HSE06 gives NbAsP (space group Cm) (remark: doubtful: the gap is so narrow that the bands may be crossed or inverted) a computed E_g of 0.13 eV.
HSE06@PBE predicts that SrGaSnH (space group P3m1) (+4.5% uniaxial strain along [0001], other dimensions held) has a computed E_g of 0.91 eV.
PBE predicts that MgCuAs (space group P4/nmm) has a computed E_g of 0.00 eV.
Experiment gives unstrained KF (Fm-3m) a band gap of 10.8 eV. WC predicts that rocksalt potassium fluoride (under biaxial strain of +1% in the (001) plane) has a computed E_g of 6.17 eV.